First-principles data

Within LAK on r2SCAN geometries, an In atom (neighbours O at 2.06, 2.14, 2.14, 2.17 and 2.26 Å; nearest metal Zn at 3.20 Å; 5.04 Å from the defect) at an O vacancy (charge +1; the missing O was bonded to 1 In, 1 Ga and 1 Zn; nearest metals In at 1.7 Å, Zn at 1.9 Å, Ga at 2.7 Å, Zn at 2.9 Å and Zn at 3.6 Å) in low-density a-InGaZnO4 (ρ = 4.75 g/cm³) (remark: a learned potential made the glass; this form is never the stable one in HSE06) is found to have a s contribution to the local spin moment in the PAW sphere of 0.005 electrons, a spin-up minus spin-down p occupancy of the atom's PAW sphere of 0.003 electrons and a spin-up minus spin-down d occupation in the atom's PAW sphere of 0.001 electrons.
An In atom (neighbours O at 2.08, 2.13, 2.15, 2.24 and 2.26 Å; nearest metal Zn at 3.05 Å; 5.62 Å from the defect) at an O vacancy (charge +1; the missing O was bonded to 2 In and 2 Zn; nearest metals In at 2.0 Å, Zn at 2.2 Å, Zn at 2.6 Å, In at 3.2 Å and In at 3.5 Å) in amorphous oxide with a metal composition of In:Ga:Zn = 4:2:3 was studied in DFT-r2SCAN (remark: a learned potential made the glass; it may ionize in a larger cell; this form is never the stable one in HSE06), where its s contribution to the local spin moment in the PAW sphere equals 0.012 electrons, its spin-up minus spin-down p occupancy of the atom's PAW sphere equals 0.006 electrons and its spin-up minus spin-down d occupation in the atom's PAW sphere equals 0.003 electrons.